Simulation summary

OFR2 predicts that La3AlS6 (R3) has an energy of mixing from La2S3 and Al2S3 in the R-3c structure of 66.36 meV/atom.